When a neutral Pd vacancy (site 1 of 6) in Pd15AuIn4 (space group P4/mmm) (40-atom cell) is calculated with r²SCAN, the average outward breathing displacement of the defect's nearest neighbours is -0.033 angstrom and the largest displacement of a host atom is 0.052 angstrom.
When the (100) Pt5Ti surface (space group Cmmm, #65) (film thickness 3.9 Å) is calculated with AM05 (remark: doubtful: it includes the strain energy of another functional's geometry), the specific surface energy is 2.5 J/m².
When copper incorporated on the silver sublattice in chalcopyrite-type AgFeS2 (substitution level 1/16) is calculated with r²SCAN, the cell spin magnetic moment is 0.000 Bohr magnetons and the largest atomic spin magnetic moment is 3.486 Bohr magnetons.
We ran r²SCAN on indium incorporated on the aluminum sublattice (next to 3 As and 1 Sb) in Al3As2Ga2Sb3 (space group R3m, #160) (substitution level 1/12) and found that its substitution energy E_sub is 0.2 eV.
We ran PBEsol on the (100) stannite CdCu2GeSe4 surface (space group I-42m, #121) (film thickness 14.3 Å) and found that its ionization potential (IP) is 5.6 eV.
We ran LDA on the (001) AsBaCu surface (space group P213, #198) (film thickness 9.9 Å) (remark: doubtful: it includes the strain energy of another functional's geometry) and found that its specific surface energy is 0.8 J/m².
We ran r²SCAN on germanium incorporated on the aluminum sublattice in a sheet of Al2MgSe4 (substitution level 1/8) (remark: doubtful: the moment doesn't fit the electron count, so bands are partly filled on this k-mesh) and found that its cell spin magnetic moment is 0.556 Bohr magnetons and its largest atomic spin magnetic moment is 0.114 Bohr magnetons.
We ran EAM (force field) on Fe2Pd5Pt2 (space group C2/m, #12) (remark: without LO-TO splitting) and found that its highest Γ-point phonon frequency is 222 cm-1.
When a (010) slab of roterbärite (BiCuPdSe3) (film thickness 7.9 Å) is calculated with r²SCAN, the mean NN distance is 2.435 angstrom, the slab thickness between the outermost nuclei is 6.564 angstrom and the minimum distance between any two atoms is 2.324 angstrom.
When Fe2PdPt (space group P4/mmm, #123) is calculated with EAM (force field), the bulk modulus K is 191 GPa.
We ran HSE06 on antimony incorporated on the tungsten sublattice in α-P2W (substitution level 1/12) and found that its density of states within about 0.4 eV of the Fermi energy is 0.262 states/eV per atom.
When a 2D slab of HfS2Se2Ti (space group C2/m, #12) (1 layer thick) is calculated with r²SCAN, the ionization potential (IP) is 5.8 eV.
When Cr3Fe5Mn3Si5 (space group R3m, #160) is calculated with PBEsol (remark: doubtful), the volume is 11 Å³/atom.
When hafnium incorporated on the aluminum sublattice in AlFe3 (space group Fm-3m, #225) (substitution level 1/8) is calculated with mBEEF, the density of states within about 0.4 eV of the Fermi energy is 0.781 states/eV per atom, the electron spin polarization in an energy window around EF is -51.96 %, the cell spin magnetic moment is 58.88 Bohr magnetons and the largest atomic spin magnetic moment is 2.628 Bohr magnetons.
When the (010) Ba2In surface (space group Pnma, #62) (film thickness 11.7 Å) is calculated with r²SCAN, the specific surface energy is 0.5 J/m².
We ran PBEsol on a neutral vacancy on the oxygen sublattice (next to 1 H) in As2CuFe2H2O10 (space group P-1, #2) (34-atom simulation cell) (remark: not the ground state; doubtful) and found that its cell spin magnetic moment is 18 Bohr magnetons and its largest atomic spin magnetic moment is 3.837 Bohr magnetons.